YbOCl (R-3m), -1% uniaxial strain along [11-20] / HSE06+D3 / mean electron mass: 1.19 m_e
keatite (SiO2) (P43212), -1.5% uniaxial strain along [110] / DFT-PBEsol / mean electron mass: 0.54 m_e; vs experimental value: SiO2 (amorphous): electron mass 0.5 m_e (film, tunnelling effective mass, thermally grown thin oxide, Fowler-Nordheim tunnelling)
GeSi2O6 (C222) / DFT-r2SCAN / mean electron mass: 0.54 m_e
S2 Sn1, nanosheet, -2.4% biaxial strain in its plane / DFT-r2SCAN / mean electron mass: 0.37 m_e
N1 O2 (P-1), at 3 GPa / DFT (LDA) / mean electron mass: 1.97 m_e
C6H4BCl3N2Te (C2/m), on the lattice of C6H4BCl3N2Se / r2SCAN+D3(BJ) / mean electron mass: 1.90 m_e
Cs2NiBr5 (P4/mmm) / DFT-HSE06 (remark: doubtful) / mean electron mass: 2.84 m_e
Ba4Ga6O12S (I-43m), on the lattice of Sr4Ga6O12S / DFT-r2SCAN / mean electron mass: 0.43 m_e
C1 Se2 (P42/mnm), at 3 GPa / rVV10 / mean electron mass: 0.58 m_e
C16H10HgN4O2 (P-1) / HSE06+D3 / mean electron mass: 1.09 m_e
bromoform (CHBr3) (P63), at 2 GPa / r2SCAN+D3(BJ) / mean electron mass: 2.86 m_e
O2 Zr1 (P3121) / WC / mean electron mass: 0.98 m_e
Ca2 Cl1 N1 (R-3m), +1.5% shear strain between [1-100] and [11-20] / DFT-PBEsol (remark: doubtful) / mean electron mass: 0.57 m_e
C4H7BrINS2 (Cc) / DFT-PBEsol / mean electron mass: 4.30 m_e
C8H8OS2 (P-1), +1.5% biaxial strain in the (001) plane, other dimensions held / r2SCAN+D3(BJ)-ATM / mean electron mass: 5.27 m_e
In2 Te3 (I41md) / DFT-r2SCAN / mean electron mass: 0.44 m_e; vs experimental value: In2 Te3 (α, cubic, F-43m): electron mass 0.7 m_e